DFT results

Crystal, System, Functional, Remark, Height of Cl above the clean surface's top atoms [Å], Distance from Cl to the nearest Ni [Å], Distance from Cl to the nearest Si [Å], Bader charge of Cl [e]
subsurface chlorine occupying an interstitial position in Si-terminated NiSi₂(111), "2.0 Cl atoms/nm², most stable site 2.58 to 5.16 Å deep", rev-vdW-DF2, "a whole plane shifted sideways, so it may depend on the slab's size", -4.80, 2.11, 2.17, -0.89